{"formula": "CoAl", "sg": "Pm-3m", "case": "in compression along [100], other stresses relaxed", "xc": "r2SCAN meta-GGA", "remark": "not checked against measurements; run without spin, though a magnetic state lies lower at the highest stress; approximate; only a few wavevectors were tested", "Cauchy stress at the first lattice instability (elastic type) [GPa]": 29.0, "nominal compressive strain at the onset of instability [%]": 7.4}
{"formula": "cerium oxide CeO2", "sg": "No. 225", "case": "C1 (fluorite) structure, fully relaxed tensile deformation in the [100] direction", "xc": "r2SCAN meta-GGA", "remark": "not checked against measurements; run without spin, though a magnetic state lies lower at the highest stress; approximate; only a few wavevectors were tested", "σ_true at first loss of stability (by phonon softening) [GPa]": 16.8, "tensile ε_eng at instability onset [%]": 5.7}